First-principles data

| Formula | Space group | System | Functional | Remark | Result |
|---|---|---|---|---|---|
| KAlF4 | I-4m2 | +1.5% shear strain between [100] and [001] | PET-OMAD-S (machine-learned potential) | - | energy relative to the unstrained structure 0.077 meV per atom; tangential stress 0.112 GPa |
| monoclinic Cd4SSe3 | Cm | ε_[010] = +1%, uniaxial | AM05 | - | energy relative to the unstrained structure 0.377 meV per atom; σ (uniaxial, tension positive) 0.461 GPa |
| monoclinic GeSi3O8 | C2 | (001) biaxial strain, ε = -1.5% | PET-OMat-S+D3(BJ) (machine-learned potential) | - | energy relative to the unstrained structure 1.236 meV per atom; average in-plane stress (σ_xx + σ_yy)/2 (tensile > 0) -0.948 GPa |
| monoclinic SnSi3O8 | C2/m | ε_[010] = +1%, uniaxial | rigid-ion Morse (force field) | - | energy relative to the unstrained structure 0.970 meV per atom; σ (uniaxial, tension positive) 3.327 GPa |
| 3R-MoS2 | R3m | +1.5% biaxial strain parallel to (0001), zero out-of-plane strain | GFN1-xTB (tight binding) | doubtful: it relaxed to a cell whose proportions differ from the given one's by over 8% | energy relative to the unstrained structure 4.763 meV per atom; average in-plane stress (σ_xx + σ_yy)/2 (tensile > 0) 2.767 GPa |
| tetragonal ZrHf3O8 | P-42m | ε_[001] = -2%, uniaxial | PET-MAD-S 1.6 (machine-learned potential) | - | energy relative to the unstrained structure 4.358 meV per atom; σ (uniaxial, tension positive) -6.489 GPa |
| trigonal In6As3SbP2 | P31m | ε_[0001] = -2%, uniaxial | PET-OMAD-S+D3(BJ) (machine-learned potential) | - | energy relative to the unstrained structure 3.160 meV per atom; σ (uniaxial, tension positive) -1.847 GPa |
| orthorhombic AlSb | Cmcm | ε_[010] = +1.5%, uniaxial | PET-OMat-S (machine-learned potential) | - | energy relative to the unstrained structure 0.964 meV per atom; σ (uniaxial, tension positive) 0.795 GPa |
| monoclinic Ge3Si3N8 | Cc | (001) biaxial strain, ε = +3% | CHGNet 0.3.0 (machine-learned potential) | - | energy relative to the unstrained structure 18.34 meV per atom; average in-plane stress (σ_xx + σ_yy)/2 (tensile > 0) 8.326 GPa |
| rhombohedral MgGeO3 | R32 | (0001) biaxial strain, ε = -1.2% | PBEsol | - | energy relative to the unstrained structure 3.812 meV per atom; average in-plane stress (σ_xx + σ_yy)/2 (tensile > 0) -4.936 GPa |
| alpha-Sn | Fd-3m | +1.6% uniaxial strain along [001], other dimensions held | PET-OMAD-S (machine-learned potential) | - | energy relative to the unstrained structure 1.682 meV per atom; σ (uniaxial, tension positive) 0.917 GPa |
| cubic TiSrO3 | Pm-3m | +2% axial strain along [110] at fixed cross-section | rigid-ion Morse (force field) | - | energy relative to the unstrained structure 4.554 meV per atom; σ (uniaxial, tension positive) 5.911 GPa |